Compound, Symmetry, Case, Theory, Result
tetragonal CoNi4, I4/m, -, r2SCAN, volume 10.5 Å^3/atom
rhombohedral ordered Mg0.5Cd0.5Te0.5Se0.5, R3m, -, r2SCAN+rVV10, calculated bandgap 1.50 eV
monoclinic Ta2TeSe2, P2_1/m, -, r2SCAN, K_0 73 GPa
CaAlGeN3, Cc, (010) surface, r2SCAN+rVV10, semi-local DFT ionization potential (IP) 5.27 eV; depth of the conduction band minimum below the vacuum level in semilocal DFT 1.43 eV
monoclinic titanium triselenide, P2_1/m, -, rev-vdW-DF2, volume 21.3 Å^3/atom
monoclinic RbAlTi3O8, Cm, -, r2SCAN, formation enthalpy -3.19 eV atom⁻¹
tetragonal ordered Rb0.5Na0.5SrRu3As3, P4mm, -, r2SCAN+rVV10, volume 20.9 Å^3/atom
orthorhombic NaCdInI2Br2, Pnma, -, HSE06, calculated bandgap 2.86 eV